First-principles data

| formula | case | method | atomic charge of Zr from Bader analysis [e] | Σq_Bader over the ligands [e] | distance the Zr atom is displaced outwards [angstrom] | bond length from the Zr atom to its nearest bonded surface atom [angstrom] | number of remaining Zr–surface bonds |
|---|---|---|---|---|---|---|---|
| (100) surface of β-ZrF4 with one ZrF4 unit added | added Zr atom (originally bonded to 6 F) carrying 3 OH (the surface has 3 F fewer), 1.54 nm² slab cell | r2SCAN+rVV10 | 2.81 | -1.89 | -0.35 | 2.01 | 3 |